A-La₂O₃, N–H defect pair (N_O–Hᵢ), charge +1, spin 1/2, on the O site with 6 La at a mean 2.73 Å, about C1 symmetry, nucleus: La with 6 O at 2.28 to 2.69 Å, 1 H at 2.52 Å and 1 N at 2.91 Å, 2.91 Å from the atom with the most spin; r2SCAN on HSE06 geometries (remark: this charge is never the stable one; the isotropic part lacks core polarization); isotropic ¹³⁹La hyperfine coupling a: 5.38 MHz; axial ¹³⁹La hyperfine coupling b (A∥ = a + 2b): 12.4 MHz